DFT results

Calculations on aqueous [Mo(NH2OH)(H2O)5]³⁺ (octahedral, quartet, ligand bound by 1 O on N, protonated at amine N; ligand, in any protonation state: hydroxylamine) with B3LYP-D4/C-PCM with no outer waters yield a O-H bond length of the most positive H of 0.974 Å, a zero-point energy of 440.9 kJ/mol and a coordination number of Mo of 6.
With B3LYP-D4/C-PCM with no outer waters, we obtain for the water-solvated [FeCl3(H2O)3] complex (distorted octahedral, sextet) a O-H bond length of the most positive H of 0.972 Å, a zero-point energy of 201.9 kJ/mol and a coordination number of Fe of 6.
Calculations on the aqueous species CoF2(OH)(H2O)⁻ (tetrahedral, quartet) with B3LYP-D4/C-PCM with no outer waters yield a O-H bond length of the most positive H of 0.972 Å, a zero-point energy of 102.5 kJ/mol and a coordination number of Co of 4.
With B3LYP-D4/C-PCM with no outer waters, we obtain for the aqueous species YF3(OH)(H2O)2⁻ (distorted octahedral, singlet) a O-H bond length of the most positive H of 0.970 Å, a zero-point energy of 161.2 kJ/mol and a coordination number of Y of 6.
With B3LYP-D4/C-PCM with no outer waters, we obtain for the aqueous species Ni(NH2OH)(H2O)5²⁺ (octahedral, triplet, ligand bound by 1 amine N, protonated at O on N; ligand, in any protonation state: hydroxylamine) a O-H bond length of the most positive H of 0.972 Å, a zero-point energy of 439.4 kJ/mol and a coordination number of Ni of 6.
With B3LYP-D4/C-PCM with no outer waters, we obtain for aqueous [Al(C5H7O2)(H2O)4]²⁺ (octahedral, singlet, ligand bound by 2 carbonyl O; ligand, in any protonation state: acetylacetonate) a O-H bond length of the most positive H of 0.972 Å, a zero-point energy of 562.8 kJ/mol and a coordination number of Al of 6.
Calculations on the aqueous species FeCl(H2O)5²⁺ (octahedral, sextet) with B3LYP-D4/C-PCM with no outer waters yield a O-H bond length of the most positive H of 0.973 Å, a zero-point energy of 327.8 kJ/mol and a coordination number of Fe of 6.
Calculations on the aqueous species Pd(NH3)(H2O)3²⁺ (square planar, singlet) with B3LYP-D4/C-PCM with no outer waters yield a O-H bond length of the most positive H of 0.975 Å, a zero-point energy of 304.1 kJ/mol and a coordination number of Pd of 4.